Simulation summary

atomic Cl adsorbed on Ni/Si-terminated NiSi(111) precovered with 6.9 Cl per nm², 1.16 nm² surface supercell by RPBE//rev-vdW-DF2 (remark: the same calculation in rev-vdW-DF2 missed its lab check on clean surfaces; the layer rearranges into a higher form than its reference, and a lower one may exist) -> ΔE_ads (negative for stable adsorption) -2.40 eV, adsorption energy relative to that on the clean surface (positive = destabilized) 1.05 eV
the aqueous cleavage of the Si-N bond of Si(NHSiH3)(OSiH3)(OH)-NHSiH3 (a cluster model of silicon oxynitride) by OH⁻, 3 further explicit waters, etchant at 1 mol/L, associative path by ωB97M-V/SMD//B3LYP-D4 (remark: this method missed its lab check; ωB97M-V's Si-N barriers are far below those from measured etch rates) -> electronic part (gas phase) of the Gibbs activation barrier at 25 °C 14.3 kJ/mol, contribution of implicit solvation to the free energy of activation at 25 °C 33.0 kJ/mol, ZPE contribution to ΔG‡ at 25 °C -7.5 kJ/mol, ΔH_therm contribution to ΔG‡(25 °C) -0.7 kJ/mol, −TΔS‡ at 25 °C 0.7 kJ/mol